DFT results

compound & symmetry & system & method & remark & result \\
\hline
trigonal Fr$_4$K$_2$I$_5$Cl & P$\bar{3}$m1 & - & PET-MAD-S 1.6 (machine-learned potential) & - & shear modulus (Hill average) 4.67 GPa; Young's modulus (Hill average) 12.13 GPa; elastic constant C11 14.76 GPa; elastic constant C12 6.05 GPa; elastic constant C13 8.11 GPa; elastic constant C33 16.08 GPa \\
orthorhombic Ta$_2$AlRh$_5$ & Fmm2 & small pair separation & HSE06 hybrid DFT & - & density of states within about 0.4 eV of the Fermi level 0.266 states/eV per atom \\
monoclinic MgZn$_3$STe$_3$ & Pm & iodine atom occupying a tellurium lattice site ($\mathrm{I_{Te}}$) (next to 2 Mg and 2 Zn), 1 out of 12 & HSE06 hybrid DFT & - & theoretical gap between filled and empty levels 0.000 eV \\
tetragonal Ba$_2$HfO$_4$ (001) & I4/mmm & film 20.0 angstroms in thickness & PBE0@PBE & - & theoretical band gap 4.78 eV \\
tetragonal Pb$_4$SSe$_2$Te (110) & P4/mmm & film 9.2 angstroms in thickness & DFT (PBEsol) & - & ionization energy 4.26 eV \\
Ir$_2$MnTe$_6$ & - & thin (010)-oriented layer, thickness ≈ 8 Å, indices referred to the ordered cell, Rh substituted for the outermost Ir & DFT-LDA & - & density of states within about 0.2 eV of the Fermi level 0.621 states/eV per atom; spin polarisation near the Fermi level -5.47 %; largest spin moment on one atom 3.125 μB \\
monoclinic CsSrN$_9$ & C2/c & neutral missing strontium atom ($\mathrm{v_{Sr}}$), calculated in a cell of 44 atoms & r2SCAN meta-GGA & - & net spin moment of the cell 2 μB; largest spin moment on one atom 0.178 μB \\
monoclinic LaAg$_5$Zn$_7$ (100) & C2 & film 4.6 angstroms in thickness & DFT-LDA & - & density of states within about 0.2 eV of the Fermi level 0.558 states/eV per atom \\
rhombohedral lead zirconate (PbZrO$_3$) & R$\bar{3}$ & - & r2SCAN meta-GGA & - & hole mass (harmonic mean over directions) 0.825 m_e \\
tetragonal Mg$_3$IrAu$_2$ (110) & P4/mmm & film 11.0 angstroms in thickness & DFT (PBEsol) & - & density of states within about 0.2 eV of the Fermi level 0.432 states/eV per atom \\
cubic Cu$_6$SnO$_8$ & Fm$\bar{3}$m & - & MS-B86bl & - & density of states within about 0.4 eV of the Fermi level 0.427 states/eV per atom \\
tetragonal MgScCo$_4$B$_4$ & P4/mmm & - & HSE06 hybrid DFT & - & density of states within about 0.4 eV of the Fermi level 0.280 states/eV per atom \\
monoclinic GaBNP & C2/m & nanosheet, thickness of 2 layers & r2SCAN+D3(BJ) & - & electron affinity 3.90 eV \\
CaFeNiAs2 & I-4m2 & (100) surface, 7.9 Å film & HSEsol & not the ground state & net magnetic moment 0.60 μB/atom \\
orthorhombic CuSn$_2$ (100) & Pnma & film 8.0 angstroms in thickness & r2SCAN+SOC & - & density of states within about 0.2 eV of the Fermi level 0.449 states/eV per atom \\
ZrGaSe & P4/nmm & S substituting for Se, 1 in 8 & SCAN & - & density of states within about 0.4 eV of the Fermi level 0.475 states/eV per atom \\
HfW2O8 & P-3m1 & sheet, 2 layers & DFT-LDA & - & electron affinity 5.34 eV \\
orthorhombic Pt$_8$In$_2$P & Cmmm & germanium atom occupying an indium lattice site ($\mathrm{Ge_{In}}$), 1 out of 6 & HSE06 hybrid DFT & - & density of states within about 0.4 eV of the Fermi level 0.303 states/eV per atom \\
orthorhombic YNiGa (010) & Pnma & film 4.2 angstroms in thickness & DFT (PBEsol) & - & surface energy 1.51 J/m2 \\
orthorhombic Pb$_8$S$_5$Se$_3$ & Pmm2 & neutral hydrogen interstitial ($\mathrm{H_{i}}$), 32-atom cell, μ$_i$ = μ$_i$(pure element) & PET-OMat-S (machine-learned potential) & - & formation energy 0.79 eV \\
trigonal Hf$_2$SnS$_6$ & P$\bar{3}$1m & nanosheet, thickness of 2 layers & rVV10 & - & cleavage energy 0.37 J/m2 \\
rhombohedral calcium metagermanate (CaGeO$_3$) & R$\bar{3}$ & (11$\bar{2}$0) surface, film 10.3 angstroms in thickness & HSE06 hybrid DFT & - & theoretical smallest direct gap 4.811 eV \\
orthorhombic Ga$_2$AsSb & Pmn2$_1$ & zinc atom occupying a gallium lattice site ($\mathrm{Zn_{Ga}}$) (site 3 of 4), 1 out of 16 & r2SCAN meta-GGA & - & lattice constant a 4.133 Å; lattice constant b 16.72 Å; lattice constant c 5.922 Å; mean distance from the doped site to its 4 nearest neighbours 2.531 Å; change in volume per atom -0.331 % \\
Zr8NO2 & P-3m1 & - & SevenNet-0 (machine-learned potential) & - & formation energy -1.27 eV/atom \\
monoclinic TiWNi$_2$Si$_2$ (010) & P2$_1$/m & film 9.0 angstroms in thickness & DFT (PBEsol) & - & density of states within about 0.2 eV of the Fermi level 0.730 states/eV per atom \\
orthorhombic Rb$_3$TaSe$_2$Po$_2$ (110) & Fmm2 & film 12.7 angstroms in thickness & HSE12 & doubtful: it includes the strain energy of another functional's geometry & surface energy 0.15 J/m2 \\
ZrS & P4/nmm & La substituting for Zr, 1 in 16 & MACE-MPA-0 (machine-learned potential) & - & substitution energy -0.32 eV \\
tetragonal Ru$_2$PtNiAl$_4$ & P4mm & - & r2SCAN meta-GGA & - & lattice constant a 3.015 Å; lattice constant c 11.58 Å; density 8.890 g/cm³; mean distance to the nearest neighbour 2.536 Å; shortest distance between two atoms 2.492 Å \\
orthorhombic GaAl$_2$BAs$_4$ & Pmm2 & germanium atom occupying a gallium lattice site ($\mathrm{Ge_{Ga}}$), 1 out of 4 & r2SCAN meta-GGA & - & theoretical widest gap near the Fermi level 0.447 eV; theoretical gap between filled and empty levels 0.000 eV \\
tetragonal Mg$_5$Au$_3$ & I4/mcm & zinc atom occupying a gold lattice site ($\mathrm{Zn_{Au}}$) (next to 10 Mg), 5.56% Zn doping & r2SCAN meta-GGA & - & density of states within about 0.4 eV of the Fermi level 0.246 states/eV per atom \\
tetragonal Pt$_3$Al & P4/mbm & ruthenium atom occupying a platinum lattice site ($\mathrm{Ru_{Pt}}$) (site 1 of 3), 1 out of 24 & DFT (PBEsol) & - & substitution energy 1.25 eV \\
orthorhombic Ti$_3$TaMo$_8$ (001) & Immm & film 4.8 angstroms in thickness & EAM (force field) & - & surface energy 2.55 J/m2 \\